DFT results

Compound, System, Functional, Remark, Ground-state charge state [e]
single interstitial Ca atom in a-Zn2SiO4, EF halfway between the valence and conduction band edges, PBEsol on r²SCAN geometries, not checked against measurements; a learned potential made the glass, 2
single interstitial In atom in a-Zn2SiO4, EF halfway between the valence and conduction band edges, r2SCAN, not checked against measurements; a learned potential made the glass, 3
single interstitial Ni atom in a-Nb2O5, EF halfway between the valence and conduction band edges, PBEsol on r²SCAN geometries, not checked against measurements; a learned potential made the glass, 2
single interstitial Pd atom in a-HfO2, EF halfway between the valence and conduction band edges, HSE06 on r²SCAN geometries, not checked against measurements; a learned potential made the glass, 0.00